formula, space group, case, method, surface energy per unit area [J/m^2]
(11-20)-oriented Sr2P surface, R-3m, 8.8 Å film, PBEsol, 0.60
Mg3Zn3S5Se, Cm, "(010) surface, 11.8 Å film", r2SCAN, 0.61